Computed values

* B2 RuGa (Pm-3m, cubic), +1% biaxial strain in the (110) plane: PET-MAD-S 1.6 (machine-learned potential) (remark: without LO-TO splitting) highest zone-center phonon frequency 217 cm⁻¹
* ordered Sc0.5In0.5N (R-3m, rhombohedral): PET-MAD-S 1.6 (machine-learned potential) (remark: without LO-TO splitting) highest zone-center phonon frequency 607 cm⁻¹